DFT results

DFT-PBEsol predicts that Mn<sub>4</sub>Ni<sub>5</sub> (I4/mmm) ((001) plane strained biaxially by +3%) (remark: not the ground state) has a strain component in the direction normal to (001) of -3.603 %.
DFT-r2SCAN gives Nb<sub>5</sub>MoSn<sub>2</sub> (P-4m2) ((001) plane strained biaxially by -3%) a strain component in the direction normal to (001) of 2.153 %.
DFT-r2SCAN gives Nb<sub>5</sub>Te<sub>4</sub> (I4/m) ((001) plane strained biaxially by +1%) a strain component in the direction normal to (001) of -0.947 %.
DFT-r2SCAN gives RuTiTaO<sub>6</sub> (P4<sub>2</sub>nm) ((001) plane strained biaxially by -1%) a strain component in the direction normal to (001) of 1.105 %.
DFT-HSE06 gives ZnAc<sub>2</sub>O<sub>4</sub> (I4/mmm) ((001) plane strained biaxially by -0.5%) a strain component in the direction normal to (001) of 0.418 %.
DFT-r2SCAN predicts that MgPt<sub>4</sub>PdSb (P4/mmm) ((001) plane strained biaxially by +1.5%) has a strain component in the direction normal to (001) of -1.793 %.
DFT-r2SCAN gives Pt<sub>5</sub>CuP (P4/mmm) ((001) plane strained biaxially by +1.5%) a strain component in the direction normal to (001) of -1.667 %.
DFT-PBEsol gives NbMo2CrN2 (P4mm) (+1% biaxial strain in the (001) plane) a strain component in the direction normal to (001) of -0.625 %.
DFT-r2SCAN gives ordered Ta<sub>1.5</sub>Nb<sub>0.5</sub>Mo (I4/mmm) ((001) plane strained biaxially by -0.5%) a strain component in the direction normal to (001) of 0.491 %.
DFT-r2SCAN predicts that SrMgAg<sub>5</sub> (I-4m2) ((001) plane strained biaxially by -0.5%) has a strain component in the direction normal to (001) of 0.382 %.
DFT-r2SCAN predicts that TiRh<sub>4</sub>Zn<sub>2</sub>Ge (P4/mmm) ((001) plane strained biaxially by -2%) has a strain component in the direction normal to (001) of 3.234 %.
DFT-r2SCAN predicts that Hf<sub>2</sub>Ti<sub>2</sub>MoIr<sub>3</sub> (I-4m2) ((001) plane strained biaxially by +1%) has a strain component in the direction normal to (001) of -0.691 %.